Computed values

alpha-Si₃N₄ in No. 159, Si-site B by the study of a defect (r2SCAN, against HSE06's band edges, with one trapped carrier's self-interaction removed) → defect's formation energy in mid-gap, under the growth that favours it 1.20 eV
Ag2Al2SeS3 in C2 by r2SCAN → Fröhlich coupling α of the electrons 0.51, binding of the electrons' large polaron 20.6 meV, mass of the electrons' large polaron 0.246 mₑ, electronic permittivity behind the polarons 5.47, static permittivity behind the polarons 7.9, mean energy of the longitudinal polar phonons 40 meV